We ran RPBE//rev-vdW-DF2 on CH₃CNHCH₃* → CH₃CNHCH₂* + H* on Rh(111) and found that its forward activation barrier from the adsorbed reactant is 1.02 eV. When AlH₂(CH₂CHCH₂)* dissociation to AlH(CH₂CHCH₂)* + H* on the NiAl(110) surface exposing both Al and Ni is calculated with optB88-vdW//rev-vdW-DF2 (remark: the same calculation in rev-vdW-DF2 missed its lab check), the forward activation barrier from the adsorbed reactant is 0.15 eV and the transition-state energy referenced to the vapor-phase reactant is -1.92 eV. We ran optB88-vdW//rev-vdW-DF2 on BH₂Br* → BH₂* + Br* on Mo(321) (remark: the same calculation in rev-vdW-DF2 missed its lab check; the top lies below the separated reactants or products) and found that its forward activation barrier from the adsorbed reactant is -0.01 eV and its transition-state energy referenced to the vapor-phase reactant is -2.81 eV. When the reaction Ru(EtCp)2* → Ru(EtCp)* + (EtCp)* on Ru(0001) is calculated with optB88-vdW//rev-vdW-DF2 (remark: the same calculation in rev-vdW-DF2 missed its lab check; the path may rise further; only an estimate, as no saddle converged), the forward activation barrier from the adsorbed reactant is 1.65 eV and the transition-state energy referenced to the vapor-phase reactant is 0.20 eV.